We ran rev-vdW-DF2 on solid Co(C14H24N2)(C5H5) (C14H24N2 has SMILES C(C=NC1CCCCC1)=NC1CCCCC1) (molecular crystal, space group P-1, 2 formula units per primitive cell) and found that its mean Co-N bond length is 1.858 Å, its mean Co-C bond length is 2.056 Å, its shortest intermolecular C-H contact is 2.61 Å, its shortest intermolecular H-H contact is 2.11 Å, its shortest intermolecular C-C contact is 3.54 Å and its shortest intermolecular Co-C contact is 3.90 Å.

We ran rev-vdW-DF2 on solid Co(tBu-dad)2 (molecular crystal, space group P212121, 4 formula units per primitive cell) and found that its mean Co-N bond length is 1.887 Å, its shortest intermolecular H-H contact is 2.22 Å, its shortest intermolecular C-H contact is 2.81 Å and its shortest intermolecular C-C contact is 3.74 Å.